compound  system  theory  remark  result
gas-phase reaction Ga(CF3)Cl2 → Ga(CF3)Cl + Cl  -  a collision-limit estimate on CCSD(T)//PBE0-D3(BJ)  not checked against measurements  log10 of an upper bound on the high-pressure rate constant in s⁻¹ (200 °C) -28.2; log10 of an upper bound on the high-pressure rate constant in s⁻¹ (300 °C) -20.2; log10 of an upper bound on the high-pressure rate constant in s⁻¹ (400 °C) -14.7
gas-phase reaction Cr(CO)5(NCMe) → Cr(CO)4(NCMe) + CO  NCMe: acetonitrile  a collision-limit estimate on CCSD(T)//PBE0-D3(BJ)  not checked against measurements; the program warned about an electronic state  log10 of an upper bound on the high-pressure rate constant in s⁻¹ (200 °C) 1.6; log10 of an upper bound on the high-pressure rate constant in s⁻¹ (300 °C) 4.6; log10 of an upper bound on the high-pressure rate constant in s⁻¹ (400 °C) 6.6
the gas-phase reaction Ir(C5Me5)(CO)2 → Ir(C5Me5)(CO) + CO  -  a collision-limit estimate on ωB97M-V//PBE0-D3(BJ)  not checked against measurements; a ground state's spin is unsure  log10 of an upper bound on the high-pressure rate constant in s⁻¹ (400 °C) -1.8
gas-phase reaction TiCpF3 → TiCpF2 + F  -  a collision-limit estimate on r2SCAN-D4//PBE0-D3(BJ)  not checked against measurements  log10 of an upper bound on the high-pressure rate constant in s⁻¹ (200 °C) -42.7; log10 of an upper bound on the high-pressure rate constant in s⁻¹ (300 °C) -32.2; log10 of an upper bound on the high-pressure rate constant in s⁻¹ (400 °C) -24.9
gas-phase reaction Mn(SiH3)(CO)5 → Mn(CO)5 + SiH3  -  a collision-limit estimate on PBE0-D3(BJ)  not checked against measurements  log10 of an upper bound on the high-pressure rate constant in s⁻¹ (200 °C) -8.7; log10 of an upper bound on the high-pressure rate constant in s⁻¹ (300 °C) -4.0; log10 of an upper bound on the high-pressure rate constant in s⁻¹ (400 °C) -0.6
the gas-phase reaction Ni(CO)3(NCMe) → Ni(CO)2(NCMe) + CO  NCMe: acetonitrile  a collision-limit estimate on ωB97M(2)//PBE0-D3(BJ)  not checked against measurements  log10 of an upper bound on the high-pressure rate constant in s⁻¹ (200 °C) 2.9
gas-phase reaction TaCl5(PH3) → TaCl5 + PH3  -  a collision-limit estimate on ωB97M(2)//PBE0-D3(BJ)  not checked against measurements  log10 of an upper bound on the high-pressure rate constant in s⁻¹ (200 °C) 9.9; log10 of an upper bound on the high-pressure rate constant in s⁻¹ (300 °C) 11.1; log10 of an upper bound on the high-pressure rate constant in s⁻¹ (400 °C) 12.0
gas-phase reaction PtCl2 → PtCl + Cl  -  a collision-limit estimate on CCSD(T)//PBE0-D3(BJ)  not checked against measurements; spin-orbit coupling is treated only roughly; the program warned about an electronic state  log10 of an upper bound on the high-pressure rate constant in s⁻¹ (200 °C) -19.6; log10 of an upper bound on the high-pressure rate constant in s⁻¹ (300 °C) -13.2; log10 of an upper bound on the high-pressure rate constant in s⁻¹ (400 °C) -8.7
gas-phase reaction TaCpCl4 → TaCl4 + Cp  -  a collision-limit estimate on ωB97M-V//PBE0-D3(BJ)  not checked against measurements  log10 of an upper bound on the high-pressure rate constant in s⁻¹ (200 °C) -9.8; log10 of an upper bound on the high-pressure rate constant in s⁻¹ (300 °C) -4.6; log10 of an upper bound on the high-pressure rate constant in s⁻¹ (400 °C) -1.0
the gas-phase reaction [ZnMe(SH)]2 → 2 ZnMe(SH)  -  a collision-limit estimate on r2SCAN-D4//PBE0-D3(BJ)  not checked against measurements  log10 of an upper bound on the high-pressure rate constant in s⁻¹ (200 °C) 10.2; log10 of an upper bound on the high-pressure rate constant in s⁻¹ (300 °C) 11.7; log10 of an upper bound on the high-pressure rate constant in s⁻¹ (400 °C) 12.8
gas-phase reaction Mn(OAc)2 → Mn(OAc) + OAc  -  a collision-limit estimate on r2SCAN-D4//PBE0-D3(BJ)  not checked against measurements  log10 of an upper bound on the high-pressure rate constant in s⁻¹ (200 °C) -28.7; log10 of an upper bound on the high-pressure rate constant in s⁻¹ (300 °C) -20.4; log10 of an upper bound on the high-pressure rate constant in s⁻¹ (400 °C) -14.5
gas-phase reaction Re(CF3)(CO)5 → Re(CO)5 + CF3  -  a collision-limit estimate on r2SCAN-D4//PBE0-D3(BJ)  not checked against measurements  log10 of an upper bound on the high-pressure rate constant in s⁻¹ (200 °C) -8.2; log10 of an upper bound on the high-pressure rate constant in s⁻¹ (300 °C) -3.4; log10 of an upper bound on the high-pressure rate constant in s⁻¹ (400 °C) 0.0